First-principles data

ZnRhMg₅ (P4/mmm) by r²SCAN+SOC => E_form -0.17 eV atom⁻¹
SnSi₂ (Pmna) by OFR2 => DOS within ~0.4 eV of EF 0.113 states/eV per atom
Si₇C (Pm), +1% (100) biaxial strain by PBEsol => average volume per atom 17.5 Å³/atom
Nb₂Ta₃C₅ (Immm) by PBEsol => E_form -0.67 eV atom⁻¹